alpha-PbO2-type tin(IV) oxide [Pbcn] by r²SCAN (remark: without LO-TO splitting) => ω_max(Γ) 744 cm⁻¹ [lab value: SnO2 (rutile, P42/mnm): highest zone-centre phonon = 777 cm⁻¹ (single crystal, B2g mode)]
AuCuBr6 [R-3] by rev-vdW-DF2 (remark: without LO-TO splitting) => ω_max(Γ) 189 cm⁻¹
MgIn2GeN4 [I-42m] by PET-OMAD-S (machine-learned potential) (remark: without LO-TO splitting) => ω_max(Γ) 666 cm⁻¹
potassium sodium titanium telluride K2Na2TiTe4 [C222] by MACE-MPA-0+D3(BJ) (machine-learned potential) (remark: without LO-TO splitting) => ω_max(Γ) 293 cm⁻¹